Calculated properties

## H/Si(001)-(2×1) (fully covered apart from the reacting sites), band of the bend of GeH bonded to Ge and two Si (2 modes per cell) at the reacting site after the step NH3(g) → NH2* + H* (at the two atoms of one dimer (bare Ge and bare Ge)), lateral cell size 2.4 nm²
rev-vdW-DF2 results
remark: the product may have lower forms
harmonic freq. (intensity-weighted avg.): 533 1/cm

## hydroxyl-covered (0001) face of alpha-Al2O3 with 15.3 bridged OH groups/nm², band of the antisymmetric Si-H stretch of SiH3 bonded to O (2 modes per cell) at the reacting site after the step O-H* + SiH3(NSi2H6) → O-SiH3* + disilazane, lateral cell size 1.4 nm²
rev-vdW-DF2 results
remark: such values missed their lab check in r2SCAN+rVV10; the product may have lower forms
harmonic freq. (intensity-weighted avg.): 2107 1/cm

## AlN(0001) with NH3 on one quarter of the topmost Al atoms and NH2 on all the others, band of the scissor of NH2 bonded to Al (the lower in wavenumber of 2 such; 6 modes per cell), lateral cell size 1.0 nm²
rev-vdW-DF2 results
remark: the slab has an unscreened polarization field
harmonic freq. (intensity-weighted avg.): 1461 1/cm

## a-SiO2 with 4.1 surface OH sites per nm², band of the symmetric C-H stretch of CH2 bonded to C and N (mixed with the symmetric C-H stretch of CH3 bonded to N; 2 modes per cell) at the reacting site before the step O-H* + O-Hf(NEtMe)3* → (O)2Hf(NEtMe)2* + HNEtMe (earlier: Hf(NEtMe)4 binds at O-H and loses NEtMe as HNEtMe), lateral cell size 1.5 nm²
r²SCAN+rVV10 results
remark: such values missed their lab check in r2SCAN+rVV10; one small patch, and a learned potential made the glass
harmonic freq. (intensity-weighted avg.): 2938 1/cm
anharmonic wavenumber estimated from a Morse potential: 2800 1/cm
harmonic wavenumber with deuterium substituted for hydrogen: 2136 1/cm

## hydroxylated monoclinic HfO2(-111) slab carrying 2.3 bridging and 2.3 terminal OH groups per square nanometer, band of the rock of CH3 bonded to Si (the highest in wavenumber of 3 such; 3 modes per cell) at the reacting site after the step O-H* + SiMe3(NMe2) → O-SiMe3* + HNMe2, lateral cell size 1.3 nm²
rev-vdW-DF2 results
remark: such values missed their lab check in r2SCAN+rVV10; the product may have lower forms
harmonic freq. (intensity-weighted avg.): 828 1/cm

## (0001) surface of β-Si3N4 bearing 6.0 NH2 and 6.0 NH per square nanometer, band of the umbrella of CH3 bonded to N (4 modes per cell) at the reacting site after the step N-H* + HfCp(NMe2)3 → N-Hf(C5H5)(NMe2)2* + HNMe2, lateral cell size 1.5 nm²
DFT (PBEsol) results
remark: such values missed their lab check in r2SCAN+rVV10; the product may have lower forms
harmonic freq. (intensity-weighted avg.): 1379 1/cm

## 4H-SiC in P6_3mc, (H_i + Si_C) complex, 4H polytype, charge -1, Cs symmetry, local vibrational mode: the highest of 3, mainly a stretch of Si-H
DFT (r2SCAN) results
vibrational frequency in the harmonic approximation: 1930 1/cm
harmonic frequency with the defect's H replaced by D: 1382 1/cm

## bixbyite In2O3 in Ia-3, (V_In + N_O) complex, charge +2, C1 symmetry, local vibrational mode: the 2nd highest of 3 found about its light atoms, an asymmetric O-N-O stretch
DFT (r2SCAN) results
remark: its lab check passed, but had no case like this; the defect has a further local mode, which wasn't calculated
vibrational frequency in the harmonic approximation: 1200 1/cm
localised-mode wavenumber in the harmonic approximation for ¹⁵N rather than ¹⁴N on the defect's N site: 1174 1/cm
harmonic vibrational frequency with ¹⁸O substituted for ¹⁶O at an O site 1.27 Å from the defect N atom: 1181 1/cm

## wurtzite ZnO in P6_3mc, N_i center, charge 0, Cs symmetry, local vibrational mode: the highest of 3, mainly a stretch of O-N
RPBE at r²SCAN's lattice results
remark: its lab check passed, but had no case like this
vibrational frequency in the harmonic approximation: 1095 1/cm